Simulation summary

transition-state theory on optB88-vdW//r2SCAN+rVV10 run on TiN(111), with a full layer of O in the places of the next N, and H on one O in three, carrying the product of O-H* + Ru(tmm)(CO)3 → O-Ru(CO)3(tmm·H)*, reaction Ru(CO)3(tmm·H)* + H2 → RuH(CO)3(tmm·H)* + H* (with that H on an atom that held the fragment), 0.93 nm² supercell, gas pressure 10 Pa (remark: not checked against measurements; from a constrained structure, not a true saddle; the precursor's own reaction is doubtful; the reference surface relaxed to a lower form; with estimated vibrations) finished: log k (base 10, k in s⁻¹) for the surface reaction from the adsorbed state at 250 °C = 6.0
transition-state theory on HSE06-D3(BJ)//r2SCAN+rVV10 run on a-HfO2 (6.7 OH/nm²), tetrakis(dimethylamido)hafnium adsorbed on a full inhibitor layer of butanoic acid (bound by nPrCOOH + OH* → C4H7O2* + H2O; 5.0 per nm²), 1.19 nm² supercell, gas pressure 10 Pa (remark: not checked against measurements; one patch of a glass that a learned potential made; with estimated vibrations) finished: log₁₀ of the equilibrium fractional surface coverage of the undissociated molecule at 250 °C, reactions excluded = -9.2